Calculated properties

| Compound | Symmetry | System | Method | Remark | Surface energy γ [J m⁻²] |
|---|---|---|---|---|---|
| B5Mg2V | Cmcm | (111) surface | r2SCAN | - | 2.02 |
| Sr2SnSe3 | P-3m1 | (01-12) surface | r2SCAN | - | 0.31 |
| Ir3Si4 | Pnma | (310) surface | r2SCAN | - | 1.47 |
| KTiW3Si8N16 | P63/mmc | (0001) surface | r2SCAN | - | 0.28 |
| Ni3PtN | Pm-3m | (211) surface, no spin | PBEsol | - | 2.13 |
| BaHf2S6Sn | P21/m | (001) surface | r2SCAN+rVV10 | - | 0.42 |
| AcGeSn | Cmcm | (111) surface | LDA | - | 0.65 |
| Hf5I36Mg6Pt | P321 | (10-13) surface | r2SCAN | - | 0.08 |
| InN3Ti4 | P63/mmc | (10-10) surface | r2SCAN | - | 1.84 |
| SnSiF6 | R-3 | (01-12) surface | r2SCAN+rVV10 | - | 0.25 |
| Ba2PdPt | P21/m | (001) surface | r2SCAN | - | 0.36 |
| I2Mn5NiPd20 | P4mm | (001) surface | r2SCAN | - | 0.07 |
| B4KN4 | R-3m | (0001) surface | r2SCAN+rVV10 | perhaps lowered by a distortion | 0.18 |
| KAgGa2O4 | Pc | (010) surface | r2SCAN | - | 0.78 |
| CoTe3 | Pnnm | (103) surface, non-spin-polarized | r2SCAN+rVV10 | - | 0.49 |
| MgN5Zr4 | I4/m | (310) surface | r2SCAN | - | 1.55 |